gold silver chloride (AuAgCl6) (R-3), -1.5% biaxial strain in the (0001) plane / PBEsol+D3(BJ)-ATM / lowest optical phonon frequency at Γ (imaginary shown as negative) 59.85 cm-1
intermetallic Rh3PtGa2 (P2/m) / HSE / lowest optical phonon frequency at Γ (imaginary shown as negative) 68.11 cm-1
Al2Si2O7 (C2/m), on the lattice of Sc2Si2O7 / HSE / calculated lowest direct band-gap energy E_dir 5.547 eV
vanadium ruthenium tantalum oxide (VRuTaO6) (P4_2nm) / r²SCAN (remark: doubtful) / density ρ 7.383 g/cc / mean nearest-neighbour distance 1.931 Å / a 4.698 Å / c-axis length 8.743 Å / mean distance d_avg of the 6 nearest atoms from the Ru site 2.031 Å
InGaAsSb (P4mm), +1.5% biaxial strain in the (001) plane, other dimensions held / DFT-LDA / DOS within ~0.2 eV of EF 0.381 states/eV per atom / Fermi velocity averaged over the Fermi surface 7.851 10⁵ m/s / strain energy 4.258 meV/atom / mean biaxial stress (tension positive) 1.773 GPa
titanium gallium silicide (Ti4GaSi) (I422) / HSE (remark: without LO-TO splitting) / highest Γ-point phonon frequency 406 cm-1
ordered Hf0.5Ti0.5Te2 (P2/m), at 1.5 GPa / rVV10 / volume per atom 28 Å³ per atom
Ir3PtCu4 (P4/mmm), on the lattice of Ir3PtAl4 / r²SCAN / mean nearest-neighbour distance 2.608 Å / avg. 1NN shell distance (Cu site) 2.769 Å
Cs3TaSe2Po2 (Fmm2) / GGA-PBEsol / lowest optical phonon frequency at Γ (imaginary shown as negative) 25.88 cm-1
copper zinc nitride (Cu6Zn2N) (Fm-3m) / r2SCAN+rVV10 / volume per atom 12 Å³ per atom
CaSbS2Br (C2/m) / PET-MAD-S 1.6+D3(BJ) (machine-learned potential) / volume per atom 27 Å³ per atom
Cs2HgClBr3 (Immm), +1% biaxial strain in the (100) plane, other dimensions held / GGA-PBEsol / lowest optical phonon frequency at Γ (imaginary shown as negative) 27.13 cm-1 / ε∞ (isotropic average) 3.739 / directionally averaged long-wavelength refractive index 1.934